r2SCAN run on Hf3O5 (P6_3/mmc) finished: atomic volume = 12 Å³ per atom
r2SCAN run on Nb5CuB3 (P-1) finished: ΔHf = -0.5 eV atom⁻¹
r2SCAN run on cubic GaP finished: volumetric mass density = 4.13 g/cm^3, ΔE vs. competing phases = -459 meV atom⁻¹, cohesion energy = 3.64 eV atom⁻¹; vs measured: density = 4.14 g/cm³, cohesive energy = 165.8 kcal/mol
r2SCAN run on KNa2LiGe2Si2 (Pnma), (1 0 1) facet finished: surface energy per unit area = 0.3 J m⁻²
r2SCAN run on Cs3Ag2AuBi2 (C2/m) finished: net magnetization = 0.0 μ_B/atom
r2SCAN run on Mn2NbSn (Fm-3m), (3 3 1) facet finished: vacuum work function = 4.4 eV
r2SCAN run on Mo9Ge7 (I-42m), no spin finished: ΔHf = 0.0 eV atom⁻¹
r²SCAN+U run on TiTcO4 (P1) finished: volumetric mass density = 5.90 g/cm^3, ΔE vs. competing phases = 146 meV atom⁻¹
r2SCAN run on Fe8NiRh7 (Pm-3m), (1 1 1) facet finished: surface energy per unit area = 2.3 J m⁻²
r2SCAN run on Mn2GaSi (P312) finished: atomic volume = 14 Å³ per atom
r²SCAN+D4 run on Ir2Si3Te3 (R-3) finished: K0 = 115 GPa
r2SCAN run on Cr4CoAl3 (P4/mmm) finished: volumetric mass density = 5.58 g/cm^3, ΔE vs. competing phases = 44 meV atom⁻¹, cohesion energy = 3.90 eV atom⁻¹, N(EF) = 0.34 per eV per atom